clean Ru(0001), reaction HfCp(NMe2)3 → C11H22HfN3* + H* (by C-H scission; HfCp(NMe2)3 = (cyclopentadienyl)tris(dimethylamido)hafnium) at a full inhibitor layer of ethanol (bound by EtOH → C2H5O* + ½ H2; 5.7 per nm²), less one molecule per cell,, supercell area of 1.57 nm²
functional: r2SCAN+rVV10
remark: not checked against measurements; the inhibitors move aside, over an unknown barrier
reaction energy to the adsorbed products, relative to the separated reactants: -0.17 eV

bond-breaking step MoCl4* → MoCl3* + chlorine adatom on molybdenum (110) with a preadsorbed CH3 density of 7.1 nm⁻², A = 1.12 nm²
functional: r2SCAN+rVV10//rev-vdW-DF2
remark: the same calculation in rev-vdW-DF2 missed its lab check on clean surfaces' barriers
activation energy from the adsorbed reactant: 0.67 eV
apparent activation barrier, referenced to the gas-phase reactant: -1.75 eV
coverage-induced shift of the transition-state energy from its clean-surface value, both relative to the gas phase: 3.98 eV

Mg2Ni3Si Laves phase
functional: r2SCAN
remark: not checked against measurements
Si p-state weight in the summed PDOS at E_F: 17 %

Cu(C2H7NO)(H2O)4²⁺ (aq), octahedral, doublet, ligand bound by 1 alcohol OH and 1 amine N, protonated at coordinated alcohol O; ligand, in any protonation state: ethanolamine
functional: B3LYP-D4/C-PCM with no outer waters
largest harmonic vibrational wave number ν̃: 3840 cm^-1

interstitially dissolved O in the subsurface region of Al3Sc(111) terminated by Al and Sc, O in its lowest-energy position at 2.15–4.3 Å depth, 1.1 atoms nm⁻²
functional: r2SCAN+rVV10 on rescaled rev-vdW-DF2 geometries
remark: the same calculation in rev-vdW-DF2 missed its lab check on pure metals
O incorporation energy referenced to gaseous H2O minus H2 (negative means exothermic): -0.83 eV
ΔE relative to on-surface O: 1.53 eV

Cu(111) with 1.1×10¹⁴ Br/cm² on its terrace, etch step *Cu + *Br → CuBr(g) (the Cu is an adatom, and takes Br from the terrace), cell area 0.88 nm²
functional: RPBE//r2SCAN+rVV10
remark: not checked against measurements
E_rxn to the isolated products: 1.50 eV
ΔE_rxn before desorption of the products: 0.01 eV
energy to desorb the gaseous product: 1.49 eV
ΔE_rxn with the product adsorbed in its lowest-energy form found: -0.17 eV
E_des (from the most stable adsorbed form found): 1.67 eV

amorphous InGaZnO4 of low density (5.24 g/cm³), O atom (bonded to 3 In and 1 Zn; 2.97 Å from the defect) at an O vacancy holding one H (charge -1; as H on metal; the missing O was bonded to 1 In, 1 Ga and 1 Zn; nearest metals In at 1.5 Å, Ga at 1.7 Å, Zn at 1.9 Å, Zn at 3.4 Å and Zn at 3.4 Å)
functional: r2SCAN
remark: such values missed their lab check; a learned potential made the glass; metals trap two of the electrons, and in HSE06 such forms are almost never as stable as charge +1
oxygen-17 quadrupolar coupling C_Q: 2.44 MHz
EFG asymmetry parameter η: 0.62

face-centred cubic Rh(001) / N / face-centred cubic Rh(001) stack with N at 6.9 × 10¹⁴ cm⁻², stack given from the bottom upwards, close-packed rows aligned
functional: PBEsol
remark: the same calculation in r2SCAN missed its lab check; an idealized interface
work of separation at the weakest cut: 3.34 J/m2

monoclinic hafnium oxide, tantalum in an interstitial position, charge +2, spin 1/2, about C1 symmetry, nucleus: O with 4 Hf at 2.13 to 2.25 Å, 3.37 Å from the atom with the most spin
functional: PBEsol on HSE06 geometries
isotropic ¹⁷O hyperfine constant A_iso: -9.58 MHz
uniaxial hyperfine constant b of the oxygen-17 nucleus (A∥ = a + 2b): -2.59 MHz
¹⁷O nuclear quadrupole coupling e²Qq/h: -0.88 MHz
∫(ρ↑ − ρ↓) dV over the atom's Voronoi cell: 0.035 electrons

niobium–xenon neutral-atom pair in isolation, lowest electronic state found, positive when Xe carries the partial positive charge
functional: scalar-relativistic r2SCAN
dipole moment with the atoms 0.8 Å apart: 2.58 D
dipole moment with the atoms 0.9 Å apart: 2.89 D
dipole moment with the atoms 1 Å apart: 2.96 D
dipole moment with the atoms 1.1 Å apart: 2.47 D
dipole moment with the atoms 1.2 Å apart: 1.71 D
dipole moment with the atoms 1.3 Å apart: 1.04 D

Hf(OMe)4 adsorbed on amorphous SiO2 with 4.1 F per nm², coverage 0.69 per nm², intact
functional: r2SCAN+rVV10
remark: one small patch, and a learned potential made the glass; the surface is metastable, as it has a lower form; at best metastable, as a reacted form is lower in r2SCAN+rVV10
d_min(Hf_ads-O_surf): 2.17 Å
d_min(O_ads-Si_surf): 1.74 Å
largest change in d(Hf–O) from the free to the adsorbed molecule: 0.292 Å
largest change in d(C–O) from the free to the adsorbed molecule: 0.050 Å

interstitial H near the interface of SiO2 on Si(001) under 1.5% biaxial compression, d = 8.3 Å into Si from interface 1, 2-fold Si coordination for q = +1, 1-fold for q = -1
functional: TASK
remark: one site in one model; a metastable level in HSE06; the same calculation in HSE06 missed its lab check
trap energy E_T − E_V for the +1/0 transition, referenced to the Si valence band: 0.56 eV
trap energy E_T − E_V for the 0/-1 transition, referenced to the Si valence band: 0.43 eV

4H-silicon carbide, carbon vacancy neighboring substitutional magnesium on the silicon site, hk configuration, C(h) and Si(k) sites, total magnetic moment 0 μ_B for q = 0 and 1 μ_B for q = -1
functional: HISS
remark: such values missed their lab check
Franck–Condon energy E_FC in final charge state 0, from the ground-state geometry of initial charge state -1: 0.54 eV
HR factor, q = 0, starting at the q = -1 geometry: 11
effective vibrational quantum ħΩ at charge 0 along the generalized coordinate Q between charge states 0 and -1: 43 meV
Franck–Condon energy E_FC in final charge state -1, from the ground-state geometry of initial charge state 0: 0.49 eV
HR factor, q = -1, starting at the q = 0 geometry: 10
effective vibrational quantum ħΩ at charge -1 along the generalized coordinate Q between charge states 0 and -1: 41 meV

the gas-phase dissociative electron attachment e⁻ + WO2Me → WO2 + CH3⁻
functional: CCSD(T)//ωB97X-D3(BJ)
remark: not checked against measurements; some of this molecule's thresholds have a large triples correction
thermochemical threshold E_th(0 K): 3.22 eV

a-InGaZnO (In:Ga:Zn = 1:4:1), Zn atom (bonded to 4 O at 1.94 to 2.08 Å), melt-quench model no. 2, without defects
functional: r2SCAN
remark: such values missed their lab check; a learned potential made the glass
zinc-67 quadrupolar coupling C_Q: 17.9 MHz
EFG asymmetry parameter η: 0.85

HfZrO4 in Pc, Ga on Hf's site, net spin 1 μB at charge 0 and 0 μB at charge -1
functional: r2SCAN + one-dimensional multiphonon theory with HSE06 coupling
remark: the same atoms are lower as another defect; the host also self-traps holes; from an extrapolated curve; near or past the s-wave limit, so it only shows fast capture; such values missed their lab check badly, and real capture can be far faster
σ_p (direct multiphonon, 300 K, q = -1): 4.8e-15 cm²

O-Mo(NtBu)2(NMe2)* on amorphous Al2O3 (7.2 OH nm⁻²) formed from (tBuN)2(NMe2)2Mo and O-H* by HNMe2 elimination, reaction Mo(NtBu)2(NMe2)* + H2 → MoH(NtBu)(NHtBu)(NMe2)*, supercell area of 2.22 nm²
functional: r2SCAN+rVV10
remark: one patch of a glass that a learned potential made; the precursor's own reaction is doubtful; the slab has a lower form
d_H-N (new bond, product state): 1.03 Å
d_Mo-H (new bond, product state): 1.74 Å

amorphous In-Ga-O with In:Ga = 3:1, O atom (bonded to 3 In and 1 Ga; 2.93 Å from the defect) at an O vacancy (charge 0; the missing O was bonded to 1 In and 2 Ga; nearest metals Ga at 1.6 Å, Ga at 1.9 Å, In at 2.0 Å, Ga at 3.2 Å and In at 3.2 Å)
functional: r2SCAN
remark: not checked against measurements; a learned potential made the glass; with the core hole its sign may differ
initial-state ΔBE(O 1s) vs. the O mean in the defect-free film: 0.36 eV
O 1s binding energy shift in the initial-state approximation, relative to the same atom without the defect: -0.09 eV

polar orthorhombic zirconia, substitutional potassium on the zirconium site
functional: r2SCAN
remark: this charge state isn't settled
nearest-neighbour distance d_NN of K (neighbour: O), charge -2: 2.30 Å
displacement of K from the lattice site in charge state -2: 0.16 Å

Sn-doped monoclinic HfO2 (P21/c) with 12.5% of cation sites substituted, cell and ions relaxed to zero stress, single Hf28Sn4O64 SQS cell
functional: r2SCAN
remark: not checked against measurements
relative energy with respect to the ferroelectric Pca2_1 phase: -51.3 meV per formula unit

ordered Sc0.125Al0.875N in Cm, no. 8, substitutional lanthanum on the scandium site, ordered alloy
functional: DD-RSH-CAM
spectral width of the emission at T = 300 K (e⁻ capture, initial q = +1): 0.61 eV

bare Si(100), with buckled dimers (p(2×2)), band of the rock of CH3 bonded to C (mixed with the C-C stretch of CH3 bonded to C; N-C stretch of CH3 bonded to N; the 3rd highest in wavenumber of 4 such; 2 modes per cell) at the reacting site after the step Hf(NEtMe)4 → Hf(NEtMe)3* + NEtMe*, 1.2 nm² cell
functional: rev-vdW-DF2
remark: not checked against measurements; the product may have lower forms
IR intensity per cell with the field normal to the surface: 16 km/mol

I-covered Al(111) at a coverage of 7.3 I atoms/nm², starting from the clean surface, removal of one surface atom as AlI3(g), cell area 0.83 nm²
functional: r2SCAN+rVV10
remark: not checked against measurements; a rebuilt layer, which a real surface needn't reach; an upper bound
E_rem, lowest value among the sites found, any ligands sourced from the surface: 1.21 eV

gas-phase reaction AlEt2Cl + H2O → AlEtCl(OH) + C2H6
functional: transition-state theory on CCSD(T)//PBE0-D3(BJ)
remark: not checked against measurements; the reactants first form a complex; the barrier from the reactants' complex may be much higher
lg(k′/s⁻¹) at 200 °C and 100 Pa coreactant partial pressure, pseudo-first-order: 3.1
lg(k′/s⁻¹) at 300 °C and 100 Pa coreactant partial pressure, pseudo-first-order: 3.0
lg(k′/s⁻¹) at 400 °C and 100 Pa coreactant partial pressure, pseudo-first-order: 2.9